First-principles data

Within r2SCAN+rVV10, a C atom (bonded to 3 H and N; one of 8 alike) of intact adsorbed Mo(NMe2)4 on amorphous HfO2 with 6.7 OH groups/nm² (coverage 0.84 × 10¹⁴ cm⁻²) (remark: one small patch, and a learned potential made the glass; a lower magnetic state wasn't used; at best metastable, as a reacted form is lower) is found to have a shortest bond length C-H of 1.09 Å, a longest bond length C-H of 1.10 Å, a bond length C-N of 1.46 Å and a height above the adsorbate-free surface's top heavy atom of 1.7 Å.

A C atom (in C8H24N4Ta; bonded to 3 H and N; one of 8 alike) of the adsorbed product of the step O-H* + Ta(NMe2)5 → O-Ta(NMe2)4* + HNMe2 on hydroxylated (010) surface of β-Ga2O3 with OH densities of 5.8 nm⁻² (terminal) and 5.8 nm⁻² (bridging) (coverage 0.73 × 10¹⁴ cm⁻²) was studied in r2SCAN+rVV10 (remark: the product may have lower forms), where its shortest bond length C-H equals 1.09 Å, its longest bond length C-H equals 1.10 Å, its bond length C-N equals 1.45 Å and its height above the adsorbate-free surface's top heavy atom equals 2.7 Å.

Within r2SCAN+rVV10, a C atom (bonded to 3 H and Hf) of intact adsorbed Hf(MeCp)2Me(OMe) on hydroxylated monoclinic ZrO2(-111) surface (4.5 bridging OH/nm²) (coverage 0.75 × 10¹⁴ cm⁻²) is found to have a shortest bond length C-H of 1.09 Å, a longest bond length C-H of 1.10 Å, a bond length C-Hf of 2.30 Å and a height above the adsorbate-free surface's top heavy atom of 1.5 Å.

A C atom (bonded to 3 H and C; 2.0 Å above the adsorbate-free surface's top heavy atom; one of 7 alike) of intact adsorbed Ti(OiPr)4 on clean β-Si3N4(0001) surface (coverage 0.67 × 10¹⁴ cm⁻²) was studied in r2SCAN+rVV10 (remark: the surface is metastable, as it has a lower form), where its shortest bond length C-H equals 1.09 Å, its longest bond length C-H equals 1.10 Å and its bond length C-C equals 1.52 Å.